Calculated properties

monoclinic HfO₂ in P2₁/c, N_O–V_O complex, charge +3, on the O site with 3 Hf at 2.04 to 2.14 Å, atom: N with 1 O at 1.53 Å and 3 Hf at 2.15 to 2.33 Å, part of the defect by r²SCAN -> ground-state Bader charge of N -0.96 e
2H-MoS2 in P63/mmc, N on S's site next to P on S's site, 2H polytype, at the measured lattice, charge 0, atom: N with 3 Mo at 2.00 Å and 1 P at 2.02 Å, part of the defect by r²SCAN -> ground-state Bader charge of N -1.20 e
bare TiN(100), surface N atom (bonded to 5 Ti, and to Hf of the adsorbate; 0.2 Å above the adsorbate-free surface's top heavy atom) beside the adsorbed product of the step Hf(NEtMe)4 → Hf(NEtMe)3* + NEtMe*, coverage 0.86 per nm² by r2SCAN on r2SCAN+rVV10 geometries (remark: the product may have lower forms) -> ground-state Bader charge of N -1.88 e
4H-SiC in P63mc, interstitial N next to interstitial N, 4H polytype, charge 0, on the C site with 4 Si at 1.89 Å, atom: N with 2 C at 1.46 to 1.53 Å and 1 Si at 1.65 Å, part of the defect by r²SCAN -> ground-state Bader charge of N -1.54 e
bare GaN(10-10), surface N atom (bonded to H and 3 Ga; level with the adsorbate-free surface's top heavy atom) beside reacted HF (split into F (on Ga) and H (on N)), coverage 1.01 per nm² by r2SCAN on r2SCAN+rVV10 geometries (remark: other products may be lower) -> ground-state Bader charge of N -1.50 e, Bader charge of N with the core hole (hole charge included) -1.32 e
sinoite (Si₂N₂O), B_Si–O_N complex, q = 0 by r²SCAN -> average net Bader charge of 2 nitrogen atoms at a distance of 2.9 Å from the defect centre -2.30 e, net atomic charge from Bader analysis for one Si atom 2.9 Å from the center of the defect 3.12 e, net atomic charge from Bader analysis for one Si atom 3.4 Å from the center of the defect 3.12 e, net atomic charge from Bader analysis for one O atom 3.4 Å from the center of the defect -1.64 e, average net Bader charge of 2 silicon atoms at a distance of 3.5 Å from the defect centre 3.12 e, average net Bader charge of 2 nitrogen atoms at a distance of 3.6 Å from the defect centre -2.31 e
(0001) face of beta-Si₃N₄ bearing 6.0 NH₂ and 6.0 NH species per square nanometre, N atom (in C10H24N3W; bonded to 2 C and W) of the adsorbed product of the step N-H* + W(NtBu)2(NMe2)2 → N-W(NtBu)2(NMe2)* + HNMe2, 0.67 nm⁻² coverage by r2SCAN on r2SCAN+rVV10 geometries (remark: the product may have lower forms) -> ground-state Bader charge of N -1.25 e, Bader charge of N with the core hole (hole charge included) -1.18 e, increase in the adsorbate's Bader electron population with the core hole (an overestimate of the charge transfer) 0.18
Ru(0001)-(2×2) with 0.25 ML of O in hcp sites, N atom (bonded to 2 C and Hf; one of 2 alike) of intact adsorbed Hf(NMe2)4, 0.99 nm⁻² coverage by r2SCAN on r2SCAN+rVV10 geometries -> ground-state Bader charge of N -1.28 e, Bader charge of N with the core hole (hole charge included) -1.19 e, increase in the adsorbate's Bader electron population with the core hole (an overestimate of the charge transfer) 0.54
clean rutile TiO₂(110) surface, N atom (in C6H18HfN3; bonded to 2 C and Hf, and to Ti of the surface) of the adsorbed product of the step Hf(NMe2)4 → Hf(NMe2)3* + NMe2*, 0.87 nm⁻² coverage by r2SCAN on r2SCAN+rVV10 geometries (remark: the product may have lower forms) -> ground-state Bader charge of N -1.28 e, Bader charge of N with the core hole (hole charge included) -1.21 e, increase in the adsorbate's Bader electron population with the core hole (an overestimate of the charge transfer) 0.29
bare NiAl(110), N atom (bonded to 2 C and Zr; one of 2 alike) of intact adsorbed Zr(NMe2)4, coverage 1.08 per nm² by r2SCAN on r2SCAN+rVV10 geometries (remark: the hole is probably overscreened in this small cell) -> Bader charge of N with the core hole (hole charge included) -1.19 e, increase in the adsorbate's Bader electron population with the core hole (an overestimate of the charge transfer) 0.62
Cu in Fm3̄m, N in an interstitial site at the coherent twin boundary with (111) twin plane by r²SCAN -> Bader charge of N at the lowest-energy site in the fault -1.25 e, distance between nitrogen and its closest atom at the energetically most favorable site in the fault 1.912 Å, Bader charge of N far from the fault -1.26 e, shortest bond length of N in the bulk-like region away from the fault 1.913 Å, V_rel (far from the fault) 9.9 Å^3
α-cristobalite SiO2(101) with 4.9 single silanols per nm², N atom (in C6H20GeHfN3O3; bonded to 2 C and Hf; one of 3 alike) of the adsorbed product of the step Ge-O-H* + Hf(NMe2)4 → Ge-O-Hf(NMe2)3* + HNMe2 (earlier: GeCl4 binds at O-H and loses Cl as HCl, then H2O replaces the grafted group's Cl with OH, releasing HCl (three times)), coverage 0.61 per nm² by r2SCAN on r2SCAN+rVV10 geometries (remark: the product may have lower forms) -> ground-state Bader charge of N -1.30 e, Bader charge of N with the core hole (hole charge included) -1.20 e, increase in the adsorbate's Bader electron population with the core hole (an overestimate of the charge transfer) 0.08, spread of initial-state N 1s binding-energy shifts over like sites (maximum minus minimum) 0.12 eV
bare NiSi(010), in the setting Pnma, whose b is the shortest axis, N atom (in N2; bonded to N, and to Ni of the surface) of reacted N2O (split into N2 (on Ni) and O (on Si)), coverage 0.89 per nm² by r2SCAN on r2SCAN+rVV10 geometries (remark: the thin slab distorts; the surface is metastable, as it has a lower form; other products may be lower) -> ground-state Bader charge of N -0.41 e, Bader charge of N with the core hole (hole charge included) -0.81 e, increase in the adsorbate's Bader electron population with the core hole (an overestimate of the charge transfer) 0.94
2H-AlN, Nᵢ–Nᵢ complex, charge -2, atom: N with 4 Al at 1.81 to 2.15 Å, 2.4 Å from the defect by r²SCAN -> ground-state Bader charge of N -2.35 e, Δq_Bader(N) relative to the pristine bulk 0.05 e
distorted form of the adsorbate-free c-TaN(100) surface, surface N atom (bonded to 3 Ta, and to Si of the adsorbate; 0.8 Å above the adsorbate-free surface's top heavy atom) beside reacted SiH3(NiPr2) (split into C6H16NSi (on N and Ta) and H (on Ta)), 0.65 nm⁻² coverage by r2SCAN on r2SCAN+rVV10 geometries (remark: the thin slab distorts; the surface is metastable, as it has a lower form; other products may be lower) -> ground-state Bader charge of N -1.71 e, Bader charge of N with the core hole (hole charge included) -1.44 e
bare Mo(110) surface, N atom (in C6H14N; bonded to 2 C, and to 2 Mo of the surface) of the adsorbed product of the step SiH3(NiPr2) → SiH3* + NiPr2*, 0.89 nm⁻² coverage by r2SCAN on r2SCAN+rVV10 geometries (remark: the product may have lower forms) -> ground-state Bader charge of N -1.18 e, Bader charge of N with the core hole (hole charge included) -1.17 e, increase in the adsorbate's Bader electron population with the core hole (an overestimate of the charge transfer) 0.61